## gaseous IrI⁻, quartet, anion of: iridium monoiodide
ωB97X-D3(BJ) results
remark: a ground state's spin is unsure
r(Ir-I): 2.640 angstrom

## Si-I, substitutional technetium, charge 0, spin 1/2, about D2d symmetry, nucleus: Tc with 4 Si at 2.37 Å, part of the defect and with the most spin
DD-PBE0 on HSE06 geometries results
remark: transition-metal guests' couplings missed their lab check; the orbital term is left out, and may be large
isotropic ⁹⁹Tc hyperfine coupling a: -125 MHz
axial ⁹⁹Tc hyperfine coupling b (A∥ = a + 2b): 87.3 MHz

## clean Al(111), C atom (in CH3; bonded to 3 H, and to Al of the surface) of reacted GaMe3 (split into C2H6Ga (on Al) and CH3 (on Al)), adsorbate coverage of 0.91 per nm²
r2SCAN on r2SCAN+rVV10 geometries results
remark: other products may be lower
ground-state Bader charge of C: -0.74 e
Bader atomic charge q(C) in the core-hole final state, hole charge counted: -1.35 e
adsorbate Bader electron gain in the core-hole state (overstates charge transfer): 0.50

## Al3Y (P63/mmc), Y vacancy
DFT (PBEsol) results
remark: the same calculation in r2SCAN missed its lab check on diffusion in compounds
effective formation energy at 300 °C and exact stoichiometry: 1.90 eV

## hydroxylated wurtzite ZnO(0001) (5.6 bridging OH/nm²), surface Zn atom (bonded to 4 O, and to N of the adsorbate; 0.7 Å below the adsorbate-free surface's top heavy atom) beside the adsorbed product of the step O-H* + Sn(NMe2)4 → O-Sn(NMe2)3* + HNMe2, adsorbate coverage of 0.92 per nm²
r2SCAN ΔSCF on r2SCAN+rVV10 geometries results
remark: its lab check passed, but had no case like this; the slab has an unscreened polarization field; the slab's own field lowers the top's lines by roughly 0.2 eV against the substrate's; the product may have lower forms
Zn 2p3/2 core-level shift with respect to the substrate line: 0.09 eV
initial-state component of the Zn 2p3/2 binding energy shift with respect to the substrate line: -0.26 eV

## La2InSi2 (Pbam), r2SCAN structure, axes c < a < b
r2SCAN + Boltzmann transport with a constant mean free path results
remark: this method missed its lab check; so anisotropic that a polycrystal's value can lie far from the mean
apparent carrier concentration from the magnitude of the mean Hall coefficient at 295 K: 0.516 ×10²² cm⁻³
295 K Hall mobility per nm of MFP: 3.69 cm²/(V s)

## α-cristobalite SiO2(101) with 4.9 single silanols per nm², reaction O-MoCl4* + BEt3 → O-MoEtCl3* + BEt2Cl (ligand swap with a co-reactant; following O-H* + MoCl5 → O-MoCl4* + HCl; the grafted Mo is bonded to one O of the surface), 1.63 nm² cell
HSE06-D3(BJ)//r2SCAN+rVV10 with a ωB97M-V cluster correction results
remark: not checked against measurements
reactant adsorption energy (negative if bound): -0.44 eV
reaction energy from separated reactants to separated products: -0.30 eV
pre-desorption reaction energy, from separated reactants to adsorbed products: -0.46 eV
E_des of the gaseous product: 0.17 eV

## clean Ru(0001), reaction [C4H9S]* + Ru(tmm)(CO)3 → [C4H9S]Ru(tmm)(CO)2* + CO (Ru(tmm)(CO)3 = tricarbonyl(trimethylenemethane)ruthenium) at a full inhibitor layer of butanethiol (bound by BuSH → C4H9S* + ½ H2; 5.7 per nm²), cell footprint 1.57 nm²
rev-vdW-DF2//r2SCAN+rVV10 results
remark: not checked against measurements; from a constrained structure, not a true saddle
ΔETS (vs. separated reactants): 6.54 eV
activation barrier from the adsorbed state: 6.85 eV

## C2H4 adsorbed on Ni-terminated δ-Ni2Si(100) (axes b < a < c)
RPBE//rev-vdW-DF2 results
remark: the same calculation in rev-vdW-DF2 missed its lab check on binding energies
G_ads (harmonic), 10 Pa, 200 °C: 0.39 eV
G_ads (harmonic), 10 Pa, 300 °C: 0.62 eV
G_ads (harmonic), 10 Pa, 400 °C: 0.85 eV

## polar orthorhombic (Pca21) Hf0.5Zr0.5O2 with uncompensated vacancies on 1.56% of the O sites, stress-free, one quasi-random Hf16Zr16O63 cell, single domain, axis 1 the long one and 3 along the polarization as counted from fluorite
r2SCAN+rVV10 results
remark: not checked against measurements
elastic constant C44: 93 GPa
elastic constant C55: 95 GPa
elastic constant C66: 134 GPa

## reactant complex of the gas-phase oxidative addition Ir(Me-amd)(CO)2 + HCl → IrH(Me-amd)Cl(CO)2, singlet; Me-amd: N,N'-dimethylacetamidinate
PW6B95-D3(BJ)//ωB97X-D3(BJ) results
remark: not checked against measurements
ΔH(298 K) relative to separated reactants: -30.3 kJ mol⁻¹

## dissociative ionization of gaseous SnF2(OH) by electron impact to give SnF2 + OH⁺ + 2 e⁻
ωB97M-V//ωB97X-D3(BJ) results
remark: not checked against measurements
thermodynamic threshold energy at 0 K: 14.55 eV

## am-InGaZnO4, O atom (bonded to 1 In and 2 Ga; 3.98 Å from the defect) at interstitial H (charge -1; as H on metal; nearest metals Ga at 1.7 Å, Zn at 1.7 Å, Ga at 3.0 Å, In at 3.3 Å and Ga at 3.4 Å)
LAK on r2SCAN geometries results
remark: such values missed their lab check; a learned potential made the glass; the structure isn't a minimum in HSE06; usually not the lowest form at this charge
C_Q(¹⁷O): 4.22 MHz

## amorphous indium gallium zinc oxide with an atomic ratio of In:Ga:Zn = 5:1:3, In atom (neighbours O at 2.11, 2.12, 2.12, 2.14 and 2.15 Å; nearest metal Ga at 3.04 Å; 4.42 Å from the defect) at an O vacancy (charge +1; the missing O was bonded to 3 In and 1 Zn; nearest metals Zn at 1.9 Å, In at 2.1 Å, In at 2.2 Å, In at 2.8 Å and Zn at 3.0 Å)
LAK on r2SCAN geometries results
remark: not checked against measurements; a learned potential made the glass; it may ionize in a larger cell; the isotropic part lacks core polarization; this form is never the stable one in HSE06
¹¹⁵In isotropic hyperfine coupling constant: 175 MHz
smallest-magnitude eigenvalue of the In-115 hyperfine matrix: 171 MHz
principal hyperfine parameter Aii of ¹¹⁵In (second largest in magnitude): 171 MHz
¹¹⁵In A-tensor principal value (largest by absolute value): 184 MHz

## Si dangling bond back-bonded to two N and one O near the Si2N2O/Si(001) interface, 3.5 Å into the amorphous Si2N2O from interface 1, total charge 0, reaction: Si-H + HF → Si-F + H2
r2SCAN+rVV10 results
remark: one path at one site in one model; the products have a lower arrangement; not checked against measurements
ΔE of the final state (reference: passivated site alone at q = 0 and free HF): -0.69 eV

## hydrogen interstitial defect in amorphous In-Ga-Zn oxide of metal composition In:Ga:Zn = 1:1:2, simulation cell of 162 atoms, sample ID 5
DD-PBE0 results
remark: a learned potential made the glass; not checked against measurements
position of the (+1/-1) defect level below the bottom of the conduction band (energetically most favourable site for each charge, hydride centres only at -1): -0.48 eV
Ec − E(+1/-1), lowest-energy site for each charge state: -0.36 eV

## gas-phase oxidative addition Cu(hfac) + Si2H6 → Cu(SiH3)2(hfac), hfac: hexafluoroacetylacetonate
PBE0-D3(BJ)//ωB97X-D3(BJ) results
remark: the same calculation in ωB97M-V missed its lab check on activation energies
enthalpy of the singlet transition state for step 2 of 2 relative to the separated reactants at 298 K: -91.4 kJ mol⁻¹

## clean TiN(100), reaction WF6 → WF6* (between the inhibitors) at a full inhibitor layer of aniline (bound by aniline → C6H6N* + ½ H2; 4.5 per nm²), less one molecule per cell,, cell footprint 1.78 nm²
optB88-vdW//r2SCAN+rVV10 results
remark: not checked against measurements; the adsorbed precursor is ionized, so this holds only at about one per cell; the top may be a constrained point on the way into the layer
activation barrier from the adsorbed state: 0.22 eV

## gaseous HfF3(NH2)⁺, doublet, cation of: amidotrifluorohafnium
ωB97X-D3(BJ) results
Hirshfeld charge on Hf: 1.21 e
q_Hirshfeld per F atom: -0.21 e
Hirshfeld fragment charge of the amide (NH2) ligand: 0.43 e
Hirshfeld Nα − Nβ for the Hf atom: 0.04
Hirshfeld spin population on each F atom: 0.01
sum of Hirshfeld atomic spin populations over the amido ligand: 0.95

## Mo(NH2)I2_ads → MoI2_ads + NH2_ads on Mo2N(001) (β phase, Mo/N surface termination)
rev-vdW-DF2 results
remark: this method missed its lab check; the program warned about an electronic state; the barrier may be far too high, as the path may not begin at the reactant's lowest pose
ETS − EIS, with the adsorbed reactant as initial state: 0.87 eV

## atomic H on the Si-terminated CoSi2(111) surface, 2.0 H atoms/nm², most stable site
BEEF-vdW on rescaled rev-vdW-DF2 geometries results
remark: the same calculation in rev-vdW-DF2 missed its lab check on pure metals; the thin clean slab is slightly more stable with its upper planes slid
ΔE_ads for ½ H2(g) + * → H* (negative if exothermic): -0.21 eV

## Mo (Im-3m, cubic), substitutional Al on the Mo site at the 1/2⟨111⟩ screw dislocation, b = 1/2⟨111⟩, ξ ∥ ⟨111⟩, defect repeated periodically every 8.1 Å along the line
DFT (PBEsol) results
distance between Al and its closest neighboring atom at the core: 2.64 angstrom
Löwdin charge on Al at the dislocation core: -0.63 e
core-centre distance of the minimum-energy site: 1.6 angstrom
excess Voronoi volume of the lowest-energy site, evaluated in the undecorated dislocation core: 3.3 %

## SiO2/4H-SiC(11-20) interface, Si atom (bonded to 3 O at 1.62 to 1.64 Å and 1 C at 1.80 Å; bonded to the added C; 2.7 Å into the amorphous SiO2 from the interface) at interstitial C (charge -1; spin moment 1 μB; 4.5 Å into the amorphous SiO2 from the interface) in a stack
HSE06 ΔSCF results
remark: atoms' shifts narrowly missed their lab check; one small model of the interface; the mean of any spin-split line; the frozen core made Si's shifts 12% too large in test molecules
EB(Si 2p, with defect) − EB(Si 2p, same atom without defect): -1.72 eV

## beta-Ga2O3 (C2/m), interstitial C, net spin 1 μB at charge -1 and 0 μB at charge -2
DD-r2SCAN results
offset ΔQ of the potential energy curve minima for charge states -1 and -2: 2.08 amu^½ Å
max. atomic displacement, -1/-2: 0.14 angstrom